At the PBEsol level, LaMoN3 (Pmc21) (+1.6% uniaxial strain along [010]) shows a volume of 12.9 Å³ per atom. According to r2SCAN, RbBe2F5 (C2) (+1.5% shear strain between [010] and [100]) has an elastic strain energy of 0.199 meV/atom and a shear stress σs of 0.304 GPa. According to PBEsol, TaNbCr₄C₄N₂ (Imm2, orthorhombic) has a density of states N(E) averaged over approximately EF ± 0.4 eV of 0.361 states/eV per atom, a G_Hill of 230.6 GPa, a VRH-averaged elastic modulus E of 565.8 GPa, a frequency of the highest optical mode at Γ in the computed cell of 699.1 cm⁻¹, an energy relative to the composition-weighted average of NbCr₂C₂N and TaCr₂C₂N in their Amm2 forms of 0.267 meV/atom and a Poisson's ratio (Voigt–Reuss–Hill average) of 0.227. According to r2SCAN, BeCdHg₃S₅ (R3m, rhombohedral) has a mh* (harmonic average over directions) of 0.234 m_e. At the AFQMC level, LiBrF₄ (I4̄, tetragonal) shows a cohesive energy of the solid of 2.652 eV/atom. At the r2SCAN level, zinc-blende cadmium oxide (12 GPa) shows a lattice constant a of 4.943 Å, a density of 7.063 g/cc, a mean NN distance of 2.140 Å, a distance from cadmium to the closest atom in its first coordination shell of 2.140 Å, a first-shell Cd bond distance (max.) of 2.140 Å and a volume strain εV of -8.649 %. In the lab, CdO (cubic, Fm-3m) at ambient pressure shows a density of 8150 kg/m³ (298 K). According to PBEsol, RuAsO₄ (I4₁md, tetragonal) has a density of states N(E) averaged over approximately EF ± 0.4 eV of 0.394 states/eV per atom, a G_Hill of 106.3 GPa, a VRH-averaged elastic modulus E of 271.9 GPa, an elastic modulus C11 of 421.0 GPa, an elastic modulus C12 of 42.01 GPa and an elastic modulus C13 of 111.4 GPa. According to r2SCAN, KSc₂NbO₆ (C2/m, monoclinic) has a theoretical band gap of 3.75 eV.